{"compound": "Sc2AlN", "space_group": "P63/mmc", "method": "r2SCAN", "density of states within about 0.4 eV of the Fermi level [states/eV per atom]": 0.507}
{"compound": "V2W5", "space_group": "C2/m", "system": "(001) face, 13.7 Å thick layer", "method": "HSE06", "theoretical band gap [eV]": 0.0}
{"compound": "Mg3Zn2In", "space_group": "P4/mmm", "system": "(110) face, 6.9 Å thick layer", "method": "r2SCAN", "mean distance to the nearest neighbour [Å]": 2.858, "distance between the film's outermost nuclei [Å]": 4.944, "shortest distance between two atoms [Å]": 2.732}
{"compound": "ordered Na0.75Li0.25N3", "space_group": "C2/m", "method": "HSE06", "remark": "doubtful: it includes the strain energy of another functional's geometry", "energy of mixing from LiN3 and NaN3 in the C2/m structure [meV/atom]": 10.28}
{"compound": "MgSnO2", "space_group": "Ama2", "system": "(100) face, 14.5 Å thick layer", "method": "optB86b-vdW", "remark": "doubtful: it includes the strain energy of another functional's geometry", "surface energy [J/m²]": 0.7}
{"compound": "Sr9In3O2", "space_group": "P-3m1", "system": "neutral vacant indium site (site 1 of 2), 28 atoms per supercell", "method": "HSE06", "density of states within about 0.4 eV of the Fermi level [states/eV per atom]": 0.613}
{"compound": "TaNb5V2C4", "space_group": "Pm", "method": "HSE06", "density of states within about 0.4 eV of the Fermi level [states/eV per atom]": 0.293}
{"compound": "CuAg3Zn2Zr2Se8", "space_group": "C2", "method": "PBEsol", "mean distance from Cu to its 4 nearest neighbours [Å]": 2.382, "mean distance from Ag to its 4 nearest neighbours [Å]": 2.606}
{"compound": "ordered GaSe0.5S0.5", "system": "arsenic atom occupying a sulfur lattice site in a sheet, 1 out of 8", "method": "MS-B86bl", "ionization energy [eV]": 5.6}
{"compound": "BaIrIn2", "space_group": "Cmcm", "system": "(001) surface, 4.0 Å film", "method": "PBEsol", "surface energy [J/m²]": 0.9}
{"compound": "Hf2Ir", "space_group": "Fd-3m", "system": "scandium atom occupying a hafnium lattice site (6-fold site), 1 out of 16", "method": "PBEsol", "substitution energy [eV]": 0.1}
{"compound": "InBiSe2", "space_group": "R3m", "system": "neutral bismuth interstitial, 28 atoms per supercell", "method": "PBEsol", "theoretical gap between filled and empty levels [eV]": 0.000}
{"compound": "In5AlP3As3", "space_group": "P1", "method": "PBEsol", "theoretical widest gap near the Fermi level [eV]": 0.439, "theoretical gap between filled and empty levels [eV]": 0.439}
{"compound": "Ba2SrMg2As4", "space_group": "C2/m", "method": "PBEsol", "energy of mixing from Ba3Mg2As4 and Sr3Mg2As4 in the C2/m structure [meV/atom]": -11.32}
{"compound": "V3Al2C", "space_group": "P4132", "system": "cadmium atom occupying an aluminum lattice site, 1 out of 8", "method": "r2SCAN", "density of states within about 0.4 eV of the Fermi level [states/eV per atom]": 0.484}
{"compound": "Al4NP3", "space_group": "R3m", "system": "(11-20) face, 9.2 Å thick layer", "method": "PBEsol", "surface energy [J/m²]": 0.6}
{"compound": "Zn3Ga5", "space_group": "R-3m", "method": "HSE06", "volume [Å³ per atom]": 17}
{"compound": "TiAuCu2", "space_group": "Fm-3m", "method": "PET-OMat-S (machine-learned potential)", "formation energy [eV per atom]": -0.2}
{"compound": "Pb2GeBr6", "space_group": "P-31m", "system": "ultrathin sheet, 4 monolayers", "method": "rVV10", "ionization energy [eV]": 6.7}
{"compound": "HfV2O6", "space_group": "C2/m", "system": "(110) surface, 6.5 Å film", "method": "PBEsol", "ionization energy [eV]": 4.8}
{"compound": "Y2Al3S6", "space_group": "C2", "method": "TASK", "density of states within about 0.4 eV of the Fermi level [states/eV per atom]": 0.278}
{"compound": "YAl", "space_group": "Cmcm", "system": "(001) face, 8.8 Å thick layer", "method": "r2SCAN", "work function [eV]": 3.5}
{"compound": "YNiP2", "space_group": "I-4m2", "system": "(100) face, 7.5 Å thick layer", "method": "r2SCAN", "mean distance to the nearest neighbour [Å]": 2.337, "distance between the film's outermost nuclei [Å]": 5.886, "shortest distance between two atoms [Å]": 2.164}
{"compound": "Ba2SrWO6", "space_group": "C2/m", "system": "(010) face, 12.0 Å thick layer", "method": "PBEsol", "electron affinity [eV]": 2.1}
{"compound": "K3MoSe4", "space_group": "I-43m", "method": "HSEsol", "magnetic moment [μB per atom]": 0.1}
{"compound": "CaPdSeO6", "space_group": "P312", "method": "HISS", "theoretical band gap [eV]": 4.4}
{"compound": "MgLaRu2Ge2", "space_group": "P4mm", "system": "silver atom occupying a ruthenium lattice site, 1 out of 8", "method": "r2SCAN", "substitution energy [eV]": 1.6}
{"compound": "Nb4AlC2P", "space_group": "P-6m2", "system": "Si substituting for Al, 1 in 4", "method": "PET-OMat-S (machine-learned potential)", "substitution energy [eV]": 0.0}
{"compound": "GaAl2Sb3", "space_group": "Cc", "system": "(010) surface, 19.5 Å film", "method": "LDA", "theoretical smallest direct gap [eV]": 0.737}
{"compound": "ScRhTe", "space_group": "F-43m", "system": "Ni substituting for Rh, 1 in 8", "method": "r2SCAN", "lattice constant a [Å]": 6.262, "mean distance from the doped site to its 8 nearest neighbours [Å]": 2.685, "change in volume per atom [%]": -0.672}
{"compound": "RuCo2Ni3Al6", "space_group": "Pmm2", "method": "PBEsol", "lattice constant a [Å]": 2.929, "lattice constant b [Å]": 5.785, "lattice constant c [Å]": 8.397}
{"compound": "TiNbPd2Si2", "space_group": "Pmn21", "system": "arsenic atom occupying a silicon lattice site (next to 2 Nb, 4 Pd and 3 Ti), 25% As doping", "method": "r2SCAN", "remark": "doubtful: the average over energy may be far from the value at the Fermi level itself, and can even change the other way", "density of states within about 0.4 eV of the Fermi level [states/eV per atom]": 0.570}